DFT results

Calculations on a Sc atom occupying a Sr lattice site in O₆RhRuSr₂ (R3̄) (substituted fraction x = 1/6) with PBEsol yield a substitution energy E_sub of -1.04 eV. With PBEsol, we obtain for ordered Cs₂Zn₀.₅Cd₀.₅SbH (Pm) an arithmetic mean of the Voigt and Reuss shear moduli of 6.92 GPa, a polycrystalline Young's modulus (Hill) of 17.90 GPa, a largest normal-mode wavenumber at the simulation cell's Brillouin-zone center of 1286 cm^-1, an excess enthalpy over a mechanical mixture of P21/m Cs₂CdSbH and P21/m Cs₂ZnSbH of 4.203 meV/atom, a Poisson's ratio ν_H in the Hill approximation of 0.293 and a longitudinal acoustic velocity (polycrystalline average) of 2.304 km s⁻¹. With r2SCAN, we obtain for As₄Hf₂NiPd₃Zr (Cm) a CBM effective mass of 0.51 m_e. Calculations on the Co₄PdSc₅(110) surface (P4/mmm) (4.3 Å slab) with r2SCAN+rVV10 yield an E_vac − E_F of 3.35 eV. With PET-MAD-S 1.6+D3(BJ) (machine-learned potential), we obtain for ordered CuAlTe₀.₂₅Se₀.₇₅S (P1) an atomic volume of 20.2 Å^3/atom. With PBEsol, we obtain for ordered TaVGe₀.₅Si₀.₅ (P4mm) a N(E) within ~0.4 eV of E_F of 0.562 states/eV per atom. Calculations on AsNa₂Tl (P2₁/m) with HSE06 yield a minimum nearest-neighbour distance of 2.925 Å. With r2SCAN, we obtain for an In atom occupying a Si lattice site in Cu₂SSe₂Si (Cmc2₁) (substituted fraction x = 1/6) a substitution energy E_sub of -0.18 eV. With MACE-MPA-0 (machine-learned potential), we obtain for AsNi₂ (Fm3̄m) an atomic volume of 13.7 Å^3/atom. Calculations on AlNb₆Pt (Pm3̄) with vdW-DF (remark: doubtful: it includes the strain energy of another functional's geometry) yield a formation energy per atom of -0.28 eV per atom. With HSE06, we obtain for the CdPb₄S₅(110) surface (I4) (19.4 Å slab) an ionisation energy of 4.83 eV. Calculations on an O atom occupying a F lattice site in CrF₄Sr (I4/mcm) (substituted fraction x = 1/16) with PBEsol yield a total magnetic moment per cell of 15 μB and a maximum local spin moment of 3.151 μB. With PBEsol, we obtain for a Si atom occupying a C lattice site (next to 6 Ti) in C₂Ga₂TaTi₃ (P3m1) (substituted fraction x = 1/8) a substitution energy E_sub of 3.48 eV. Calculations on Cu substituting for Ir in Nb3Ir (Pm-3n) (1 in 8) with vdW-DF3-opt1 (remark: doubtful: it includes the strain energy of another functional's geometry) yield a substitution energy E_sub of 2.01 eV. With WC, we obtain for NbO₁₀VW₂ (C2) a N(E) within ~0.4 eV of E_F of 0.235 states/eV per atom, a degree of spin polarisation around E_F of 75.78 % and a maximum local spin moment of 1.447 μB. Calculations on a neutral interstitial He atom in AcN₄PZn₂ (I4̄2m) (supercell of 32 atoms) with HSE06 yield a calculated maximum gap around the Fermi energy of 2.794 eV and a calculated E_gap (HOMO-LUMO) of 2.794 eV. With MACE-MPA-0 (machine-learned potential), we obtain for AuPt (P4/mmm) (remark: doubtful: the cell and its end members may not have kept one structure) a mixing energy relative to Pt and Au in the Fm3̄m structure of 78.60 meV/atom. Calculations on BeCdSe₂ (Pmn2₁) with HSE06 yield a calculated E_g (direct) of 2.416 eV. With PBEsol, we obtain for the (11-20) surface of Co2NiAl3 (P3m1) (6.7 Å film) a N(E) within ~0.2 eV of E_F of 0.855 states/eV per atom, a degree of spin polarisation around E_F of -35.67 % and a maximum local spin moment of 1.593 μB. Calculations on MoS₁₂WY₅ (C2) with PET-OMat-S (machine-learned potential) yield an arithmetic mean of the Voigt and Reuss shear moduli of 26.35 GPa, a polycrystalline Young's modulus (Hill) of 70.79 GPa, a largest normal-mode wavenumber at the simulation cell's Brillouin-zone center of 449.5 cm^-1, an excess enthalpy over a mechanical mixture of C2/m Y₅Mo₂S₁₂ and C2/m Y₅W₂S₁₂ of -1.440 meV/atom, a Poisson's ratio ν_H in the Hill approximation of 0.343 and a longitudinal acoustic velocity (polycrystalline average) of 5.104 km s⁻¹. Calculations on the PoTi(112̄0) surface (P6₃/mmc) (7.4 Å slab) with HSE06 yield a N(E) within ~0.4 eV of E_F of 0.457 states/eV per atom. Calculations on the (11-20) surface of Pt2AgB (R3m) (6.0 Å film) with HSE06 (remark: doubtful) yield an E_vac − E_F of 5.00 eV. Calculations on CsKNa2Se2 (P4mm) with vdW-DF3-opt2 yield an atomic volume of 31.0 Å^3/atom. With PET-MAD-S 1.6 (machine-learned potential), we obtain for a neutral interstitial Kr atom in Ca₆InO₈ (Fm3̄m) (30-atom supercell, referenced to the pure elements) an energy of formation of 1.84 eV.